{"compound": "La2ZnGe", "space_group": "Fm-3m, cubic", "system": "neutral H interstitial defect (H_i), relative to the pure elements, supercell of 32 atoms", "method": "r²SCAN", "E_f [eV]": -0.11}
{"compound": "Pd2CoNiSb8", "space_group": "P-1", "method": "r²SCAN", "mean Co–neighbor distance (6 nearest neighbors) [angstrom]": 2.554}
{"compound": "SrAg2GaSn", "space_group": "Imm2, orthorhombic", "method": "r²SCAN", "density of electronic states g(E) within roughly 0.2 eV on either side of the Fermi level [states/eV per atom]": 0.446}
{"compound": "YSeO3F", "space_group": "P21/m", "system": "(010) surface, 7.0 Å film", "method": "rev-vdW-DF2", "ionization potential (IP) [eV]": 6.78}
{"compound": "Ti4RhCo", "space_group": "P4/mmm, tetragonal", "method": "GGA-PBEsol", "magnetization M [Bohr magnetons per atom]": 0.02}
{"compound": "(11-20) Cs5CuBi2 surface", "space_group": "R-3m, rhombohedral", "system": "16.1-Å-thick slab", "method": "HISS+SOC", "ionization potential (IP) [eV]": 2.06}
{"compound": "CdSb2O6", "space_group": "P-31m", "system": "neutral H interstitial, 27-atom cell", "method": "GGA-PBEsol", "maximum atomic displacement in the host lattice [angstrom]": 0.215}
{"compound": "Ta2Nb2MoSe10", "space_group": "Cm", "system": "Bi substituting for Se (site 8 of 10), 1 in 30", "method": "rVV10", "density of electronic states g(E) within roughly 0.4 eV on either side of the Fermi level [states/eV per atom]": 0.600}
{"compound": "(110) BeZnS2 surface", "space_group": "Pmn21, orthorhombic", "system": "9.7-Å-thick slab", "method": "HSE12s", "electron affinity [eV]": 3.20}
{"compound": "RuWO5", "space_group": "Amm2, orthorhombic", "method": "HSE", "remark": "doubtful: it includes the strain energy of another functional's geometry", "E_form [eV per atom]": -1.48}
{"compound": "CuIn5S4Se4", "space_group": "P-42m, tetragonal", "system": "neutral missing Se atom (v_Se), 28-site supercell", "method": "GGA-PBEsol", "calculated largest eigenvalue gap in the neighborhood of the Fermi level [eV]": 0.488, "calculated electronic gap between occupied and empty levels [eV]": 0.488, "observed": "CuIn5S4Se4 (phase not stated): band gap = 1.3 eV (film, spray pyrolysis)"}
{"compound": "Mg2SiO4", "space_group": "Cmc21, orthorhombic", "system": "Ge on the Mg site (Ge_Mg) (6-fold site), 1/20 substitution", "method": "AM05", "calculated largest eigenvalue gap in the neighborhood of the Fermi level [eV]": 3.150, "calculated electronic gap between occupied and empty levels [eV]": 3.150, "observed": "undoped Mg2SiO4 (forsterite, Pnma): band gap = 8.4 eV (single crystal)"}
{"compound": "Ta2Sn3Se10", "space_group": "P-1, triclinic", "system": "In on the Sn site (In_Sn) (site 1 of 2), 1/6 substitution", "method": "BEEF-vdW", "remark": "doubtful: it includes the strain energy of another functional's geometry", "substitution energy [eV]": 0.09}
{"compound": "pyrite-type RuS2", "method": "r²SCAN", "E_form [eV per atom]": -0.73, "observed": "formation enthalpy = -196.6 kJ/mol (298 K)"}
{"compound": "InGa5P5As", "space_group": "Cm, monoclinic", "system": "Sn on the P site (Sn_P) (site 5 of 5), 1/15 substitution", "method": "r²SCAN+D3(BJ)", "substitution energy [eV]": 1.80}
{"compound": "(110) B2CS surface", "space_group": "I-42d, tetragonal", "system": "5.8-Å-thick slab", "method": "HSE", "⟨dNN⟩ [angstrom]": 1.607, "film thickness t from the outermost nuclear positions [angstrom]": 4.810, "shortest interatomic distance [angstrom]": 1.478}
{"compound": "RuZnSn4", "space_group": "I4/mcm, tetragonal", "system": "neutral Zn on the Ru site (Zn_Ru), 24-site supercell", "method": "HSE03", "density of electronic states g(E) within roughly 0.4 eV on either side of the Fermi level [states/eV per atom]": 0.372}
{"compound": "AuSnSbTe3", "space_group": "P21/m", "system": "(010) surface, 8.6 Å film", "method": "GGA-PBEsol", "electron affinity [eV]": 4.13}
{"compound": "Co4Pt5Cu", "space_group": "P4/mmm, tetragonal", "method": "r²SCAN", "cell parameter a [angstrom]": 2.692, "lattice constant c [angstrom]": 18.45}
{"compound": "Mn6Sn2CN", "space_group": "C2/m, monoclinic", "method": "GGA-PBEsol", "mixing enthalpy with respect to Cmcm Mn3SnN and Cmcm Mn3SnC [meV atom⁻¹]": 0.945, "ν (Hill average)": 0.345, "polycrystalline longitudinal sound velocity [km s⁻¹]": 5.380, "transverse acoustic velocity vT in polycrystalline form [km s⁻¹]": 2.618, "Debye temperature from elastic wave velocities [K]": 380.8}
{"compound": "(100) NaCuZrTe3 surface", "space_group": "Pnma, orthorhombic", "system": "22.1-Å-thick slab", "method": "MACE-MPA-0+D3(BJ) (machine-learned potential)", "surface formation energy [J/m^2]": 0.40}
{"compound": "(100) SrRhZn surface", "space_group": "P4/nmm, tetragonal", "system": "11.2-Å-thick slab", "method": "r²SCAN+rVV10+SOC", "remark": "doubtful", "density of electronic states g(E) within roughly 0.2 eV on either side of the Fermi level [states/eV per atom]": 0.462}
{"compound": "Ti3Cu2", "space_group": "I4/mmm", "method": "r²SCAN", "mean atomic volume [Å^3/atom]": 14.7}
{"compound": "TaSe2", "space_group": "R-3m", "method": "optB88-vdW", "density of electronic states g(E) within roughly 0.2 eV on either side of the Fermi level [states/eV per atom]": 0.612, "mean magnitude of the group velocity on the Fermi surface [10⁵ m/s]": 4.390}